First-principles data

Crystal; Symmetry; System; Theory; Result
orthorhombic AlNi5(010) slab; #59; 11.1 Å film; r²SCAN; net moment 0.41 μB/atom
cubic Sn3CdTe4; #221; -; LAK; energy of mixing from SnTe and CdTe in the Fm-3m structure -1.321 meV/atom